Simulation summary

| Formula | Case | Theory | Remark | Result |
|---|---|---|---|---|
| NH2/NH-terminated β-Si3N4(0001) (6.0 NH2/nm², 6.0 NH/nm²) | etch step (*N)2(*NH)GeF + HCl(g) → (*N)2GeClF···*NH2 (HCl adding across the Ge-N back bond (to *NH); Ge in place of the reacting Si atom), 1.50 nm² surface cell | HSE06-D3(BJ)//r2SCAN+rVV10 with a CCSD(T) cluster correction | not checked against measurements | E_rxn (product minus isolated reactants) 0.18 eV |
| clean Ru(0001) | reaction Ru(dmbd)(CO)3 → C9H9O3Ru* + H* (by C-H scission; Ru(dmbd)(CO)3 = tricarbonyl(2,3-dimethylbutadiene)ruthenium) at a full inhibitor layer of trimethoxy(propyl)silane (bound by Si(nPr)(OMe)3 → SiC6H15O3* + ½ H2; 1.9 per nm²), 1.57 nm² supercell | rev-vdW-DF2//r2SCAN+rVV10 | not checked against measurements; the inhibitors move aside, over an unknown barrier | ΔE_r for forming the adsorbed products from the non-interacting reactants 0.53 eV |
| otherwise H-covered 4H-SiC(0001) with bilayer steps | reaction SiHCl(g) → SiHCl* (addition to dangling bonds; the Si atom bridges the two sites) at two neighbouring atoms of a step's edge (bare C and bare C), 2.62 nm² cell | r2SCAN+rVV10 | not checked against measurements | energy change on going from the separated reactants to the product -3.52 eV |
| SiI2N(CH3)2* → N(CH3)2* + SiI2* on Si-terminated tetragonal WSi2(112) | - | optB88-vdW//rev-vdW-DF2 | not checked against measurements; a pose with a barely broken bond is lower | energy of reaction with all species adsorbed separately -0.05 eV |